Crystal  Symmetry  Method  Remark  Result  expt.
Mg$_{3}$SeS$_{2}$  Immm  HSE06  -  theoretical E$_{g}$ (direct) 3.22 eV; theoretical electronic band gap E$_{g}$ with SOC included 3.18 eV  -
BaNiO2  Cmcm  HSE06  -  theoretical E$_{g}$ (direct) 2.72 eV; theoretical electronic band gap E$_{g}$ with SOC included 2.68 eV  -
Ag$_{3}$CuF$_{6}$  P2$_{1}$/c  r2SCAN+U  -  theoretical E$_{g}$ (direct) 0.53 eV  -
NaCdSbS$_{3}$  C2/c  HSE06  -  theoretical E$_{g}$ (direct) 2.62 eV; theoretical electronic band gap E$_{g}$ with SOC included 2.38 eV; theoretical min. direct gap (incl. SOC) 2.55 eV  -
ZnSiTeO$_{6}$  P$\bar{3}$1c  HSE06  -  theoretical E$_{g}$ (direct) 4.75 eV; theoretical electronic band gap E$_{g}$ with SOC included 4.57 eV; theoretical min. direct gap (incl. SOC) 4.75 eV  -
Rb$_{2}$Ni$_{3}$Se$_{4}$  Fddd  HSE06  -  theoretical E$_{g}$ (direct) 2.08 eV; theoretical electronic band gap E$_{g}$ with SOC included 1.80 eV  -
SrNb$_{6}$O$_{16}$  Amm2  GW (G0W0 from r2SCAN)  -  theoretical E$_{g}$ (direct) 3.81 eV; quasiparticle weight at the valence band maximum 0.73; quasiparticle renormalization factor Z at the CBM 0.78; theoretical electronic band gap E$_{g}$ with SOC included 3.16 eV; theoretical min. direct gap (incl. SOC) 3.81 eV  -
BaIn(BO$_{3}$)F$_{2}$  P6$_{3}$/m  HSE06  -  theoretical E$_{g}$ (direct) 6.03 eV; theoretical electronic band gap E$_{g}$ with SOC included 5.54 eV  -
CsTlCu$_{2}$I$_{4}$  I222  r2SCAN+rVV10  -  theoretical E$_{g}$ (direct) 2.82 eV; theoretical electronic band gap E$_{g}$ with SOC included 2.22 eV  -
GeSe2  Ibam  HSE06  -  theoretical E$_{g}$ (direct) 1.96 eV; theoretical electronic band gap E$_{g}$ with SOC included 1.75 eV  GeSe2 (P21/c): band gap 2.5 eV (crystalline); GeSe2 (amorphous): optical gap 2.25 eV
AgNO$_{2}$  Imm2  GW (G0W0 from r2SCAN)  -  theoretical E$_{g}$ (direct) 3.75 eV; quasiparticle weight at the valence band maximum 0.74; quasiparticle renormalization factor Z at the CBM 0.75; theoretical electronic band gap E$_{g}$ with SOC included 3.24 eV; theoretical min. direct gap (incl. SOC) 3.74 eV  -
RbCdInP$_{2}$  C2/m  HSE06  -  theoretical E$_{g}$ (direct) 1.22 eV; theoretical electronic band gap E$_{g}$ with SOC included 1.19 eV  -
Li$_{5}$Fe$_{5}$Si$_{7}$O$_{24}$  P1  HSE06  -  theoretical E$_{g}$ (direct) 4.18 eV  -
(NH4)2CuF4·2H2O  C2/c  HSE06  -  theoretical E$_{g}$ (direct) 4.97 eV  -
RbCuPu$_{2}$S$_{4}$  Cmcm  HSE06  -  theoretical E$_{g}$ (direct) 1.52 eV  -
C$_{18}$H$_{16}$CdN$_{14}$O$_{2}$  P$\bar{1}$  HSE06  -  theoretical E$_{g}$ (direct) 4.34 eV; theoretical electronic band gap E$_{g}$ with SOC included 4.30 eV  -
TbYCr$_{2}$O$_{8}$  F222  r2SCAN+U  4f levels left out  theoretical E$_{g}$ (direct) 0.61 eV  -
ordered InSb$_{0.5}$P$_{0.5}$  P$\bar{4}$m2  HSE06  -  theoretical E$_{g}$ (direct) 0.39 eV; theoretical electronic band gap E$_{g}$ with SOC included 0.20 eV; theoretical min. direct gap (incl. SOC) 0.20 eV  -
Ca$_{6}$AsP$_{2}$N  P2$_{1}$/c  HSE06  -  theoretical E$_{g}$ (direct) 1.84 eV; theoretical electronic band gap E$_{g}$ with SOC included 1.83 eV  -
RbBa$_{2}$Mg$_{2}$F$_{9}$  R3m  HSE06  -  theoretical E$_{g}$ (direct) 9.47 eV; theoretical electronic band gap E$_{g}$ with SOC included 9.43 eV  -
Be$_{2}$PN$_{3}$  Cmc2$_{1}$  GW (G0W0 from r2SCAN)  -  theoretical E$_{g}$ (direct) 7.33 eV; quasiparticle weight at the valence band maximum 0.81; quasiparticle renormalization factor Z at the CBM 0.85  -
Cs3RhCl6  C2/m, monoclinic  HSE06  -  theoretical E$_{g}$ (direct) 3.62 eV; theoretical electronic band gap E$_{g}$ with SOC included 3.56 eV  -
Cu$_{2}$U$_{3}$Se$_{7}$  P6$_{3}$  HSE06  -  theoretical E$_{g}$ (direct) 1.03 eV  -
CsZnPdF6  Imma, orthorhombic  HSE06  -  theoretical E$_{g}$ (direct) 2.66 eV  -
SrAuScSe3  Cmcm  HSE06  -  theoretical E$_{g}$ (direct) 1.84 eV; theoretical electronic band gap E$_{g}$ with SOC included 1.65 eV; theoretical min. direct gap (incl. SOC) 1.79 eV  -
NaBa$_{2}$AgH$_{6}$  Fm$\bar{3}$m  HSE06  -  theoretical E$_{g}$ (direct) 1.84 eV; theoretical electronic band gap E$_{g}$ with SOC included 1.84 eV  -
SrGe4O9  P321  HSE06  -  theoretical E$_{g}$ (direct) 5.21 eV; theoretical electronic band gap E$_{g}$ with SOC included 5.21 eV  -
Zn(OH)F  Pnma  HSE06  -  theoretical E$_{g}$ (direct) 4.82 eV; theoretical electronic band gap E$_{g}$ with SOC included 4.82 eV  Zn(OH)F (Pna21): optical gap 3.6 eV (298 K, direct transition assumed, UV-Vis Tauc plot)
NaLi$_{2}$CoF$_{6}$  P1  HSE06  -  theoretical E$_{g}$ (direct) 4.31 eV  -
TlCrPuO$_{6}$  P$\bar{3}$1c  HSE06  -  theoretical E$_{g}$ (direct) 1.79 eV  -
TmScO$_{2}$Te  P2$_{1}$/m  HSE06  4f levels left out  theoretical E$_{g}$ (direct) 2.98 eV; theoretical electronic band gap E$_{g}$ with SOC included 2.01 eV; theoretical min. direct gap (incl. SOC) 2.88 eV  -
Zr$_{2}$NbS$_{6}$  C2/m  HSE06  -  theoretical E$_{g}$ (direct) 0.57 eV  -